{"compound": "In₅N₂PAs₂(100) surface", "space_group": "Imm2, no. 44", "system": "3.9 Å thick layer", "method": "LDA", "ionisation energy [eV]": 5.46}
{"compound": "InLi₂RbCl₆(11-20) surface", "space_group": "R-3, no. 148", "system": "12.7 Å thick layer", "method": "r²SCAN+rVV10", "ionisation energy [eV]": 7.61}
{"compound": "Li₂SeI₆", "space_group": "R-3, no. 148", "system": "two-dimensional structure, 1 ML", "method": "PBEsol+D3(BJ)", "ionisation energy [eV]": 6.18}
{"compound": "ZrHf₂S₃Se₃", "space_group": "P31m, no. 157", "system": "two-dimensional structure, 2L", "method": "r²SCAN+D3(BJ)", "remark": "doubtful", "ionisation energy [eV]": 6.18}
{"compound": "AlInSe₂(001) surface", "space_group": "C2/c, no. 15", "system": "9.8 Å thick layer", "method": "LDA", "ionisation energy [eV]": 5.20}
{"compound": "β-SrHN(010) surface", "system": "9.7 Å thick layer", "method": "HSEsol", "ionisation energy [eV]": 3.26}
{"compound": "BaCuSb", "space_group": "P63/mmc", "system": "(11-20) surface, 9.1 Å film", "method": "HSE06", "ionisation energy [eV]": 3.59}
{"compound": "Sn₂CdBeAs₄(100) surface", "space_group": "I-4, no. 82", "system": "11.6 Å thick layer", "method": "r²SCAN+rVV10", "ionisation energy [eV]": 4.92}
{"compound": "Pt3Sn2SeS9", "space_group": "Cm", "system": "sheet, 2 layers", "method": "SCAN+rVV10", "remark": "doubtful", "ionisation energy [eV]": 6.16}
{"compound": "ZnPbSeTe", "space_group": "P3m1, no. 156", "system": "two-dimensional structure, 1 ML", "method": "HSEsol", "remark": "doubtful", "ionisation energy [eV]": 6.20}
{"compound": "ScPS₄ (scandium thiophosphate)", "system": "two-dimensional structure", "method": "LDA", "ionisation energy [eV]": 6.66}
{"compound": "PtSSe", "space_group": "Cm", "system": "sheet, 1 layer", "method": "HSE06+D3", "remark": "doubtful", "ionisation energy [eV]": 6.25}
{"compound": "AgNCO", "space_group": "P2₁/m, no. 11", "system": "two-dimensional structure, 3L", "method": "GAM", "ionisation energy [eV]": 7.46}
{"compound": "Sn₃Se₃S", "space_group": "P2₁/m, no. 11", "system": "two-dimensional structure, 2L", "method": "HISS", "ionisation energy [eV]": 5.19}
{"compound": "ZnHg₃CdTe₅(11-20) surface", "space_group": "R3m, no. 160", "system": "4.5 Å thick layer", "method": "BEEF-vdW", "ionisation energy [eV]": 5.37}
{"compound": "In₂Cs₂As₂O(010) surface", "space_group": "C2/m, no. 12", "system": "4.3 Å thick layer", "method": "AM05", "ionisation energy [eV]": 2.12}
{"compound": "TeSe(001) surface", "space_group": "P2₁2₁2₁, no. 19", "system": "16.8 Å thick layer", "method": "PBEsol", "ionisation energy [eV]": 4.63}
{"compound": "Al₄GaP₂As₃(11-20) surface", "space_group": "R3m, no. 160", "system": "5.9 Å thick layer", "method": "r2SCAN", "ionisation energy [eV]": 5.63}
{"compound": "MgZnSSe", "space_group": "R3m", "system": "(11-20) surface, 6.0 Å film", "method": "vdW-DF-cx", "ionisation energy [eV]": 5.92}
{"compound": "SbVS₄", "space_group": "C2/m, no. 12", "system": "two-dimensional structure, 1 ML", "method": "HSE06+D3(BJ)", "ionisation energy [eV]": 6.78}
{"compound": "AgBi2S3Cl", "space_group": "P21/m", "system": "(010) surface, 6.0 Å film", "method": "LAK", "ionisation energy [eV]": 5.58}
{"compound": "Li₂H₆PtO₆", "space_group": "P-3, no. 147", "system": "two-dimensional structure, 2L", "method": "r2SCAN", "ionisation energy [eV]": 4.64}
{"compound": "Pb₅Se₂Te₃(100) surface", "space_group": "I4/mmm, no. 139", "system": "4.5 Å thick layer", "method": "LDA", "ionisation energy [eV]": 4.93}
{"compound": "TlCs₂Sb(010) surface", "space_group": "P2₁/m, no. 11", "system": "7.1 Å thick layer", "method": "LDA", "ionisation energy [eV]": 2.54}
{"compound": "Mg3SSe2", "space_group": "Immm", "system": "(010) surface, 10.7 Å film", "method": "PBEsol", "ionisation energy [eV]": 5.22}
{"compound": "CsInBr2", "space_group": "C2/c", "system": "(001) surface, 6.7 Å film", "method": "sX-LDA", "ionisation energy [eV]": 4.75}
{"compound": "NdAlH6", "space_group": "R-3m", "system": "(11-20) surface, 6.3 Å film", "method": "r2SCAN", "ionisation energy [eV]": 5.65}
{"compound": "InB2P2As", "space_group": "P3m1", "system": "(11-20) surface, 3.5 Å film", "method": "PBEsol", "ionisation energy [eV]": 5.51}
{"compound": "BiF₂Cl(001) surface", "space_group": "Cmcm, no. 63", "system": "7.2 Å thick layer", "method": "r2SCAN", "ionisation energy [eV]": 8.24}
{"compound": "In₂Sr₂O₅(100) surface", "space_group": "C2/m, no. 12", "system": "14.4 Å thick layer", "method": "mBEEF", "ionisation energy [eV]": 4.25}
{"compound": "LaInO₃ (lanthanum indium oxide)", "space_group": "P2₁/m, no. 11", "system": "(010) surface, 8.2 Å thick layer", "method": "rVV10", "ionisation energy [eV]": 5.40}
{"compound": "Cs2PbZn2S4", "space_group": "C2/m", "system": "(010) surface, 4.0 Å film", "method": "PBEsol+D3(BJ)", "ionisation energy [eV]": 4.31}